Simulation summary

[RPA@r²SCAN] half-Heusler TiNiPb: formation energy per atom = -0.3 eV per atom
[rev-vdW-DF2] MoW3S8 [#44], uniaxial [100] strain of -1%: hole conductivity effective mass (directional harmonic mean) = 0.734 m_0, strain energy E_s = 1.380 meV/atom, σ (uniaxial, tension positive) = -2.347 GPa
[GGA-PBEsol] antiperovskite Ba3SnO [#221], +1.5% biaxial strain parallel to (001): strain energy E_s = 3.529 meV/atom, average in-plane stress (tensile positive) = 1.184 GPa
[LDA] In5Te6 [#12], -1.5% biaxial strain parallel to (010): DOS near E_F (about ±0.4 eV) = 0.310 states/eV per atom
[r²SCAN+D3(BJ)] Sn3S3Se2Te [#156], +1.6% (0001) biaxial strain, out-of-plane dimension fixed: mean NN distance = 2.686 Å, minimum first-shell distance around Te = 2.899 Å, first-shell Te bond distance (max.) = 2.899 Å
[r²SCAN] CdSbSe2Cl [#12]: hole conductivity effective mass (directional harmonic mean) = 0.875 m_0, Voigt–Reuss–Hill shear modulus = 16.10 GPa, VRH Young's modulus = 40.53 GPa, isotropic Poisson ratio (VRH) = 0.259, v_L (polycrystal) = 3.073 km s⁻¹
[r²SCAN] In6WO12 [#148]: length of lattice vector a = 9.536 Å, c-axis length = 8.972 Å, crystallographic density D_x = 7.506 g/cm³, mean NN distance = 2.024 Å, minimum first-shell distance around In = 2.077 Å, first-shell In bond distance (max.) = 2.296 Å; vs observed: a = 9.494, c = 8.952 Å
[r²SCAN] Bi2RuFeO6 [#8]: atomic volume = 13 Å3/atom
[GGA-PBEsol] Ti3Co5 [#65], uniaxial [001] strain of +1%: length of lattice vector a = 6.384 Å, unit cell dimension b = 7.611 Å, c-axis length = 3.900 Å, crystallographic density D_x = 7.683 g/cm³, mean NN distance = 2.432 Å, minimum first-shell distance around Co = 2.392 Å
[OFR2] TaRhPdZn [#119]: DOS near E_F (about ±0.2 eV) = 0.409 states/eV per atom, Fermi velocity averaged over the Fermi surface = 2.423 10⁵ m/s
[BEEF-vdW] Cu2Co2Al7 [#12]: formation energy per atom = -0.3 eV per atom
[r²SCAN] Ta5Mo [#65], pressurized to 16 GPa: atomic volume = 17 Å3/atom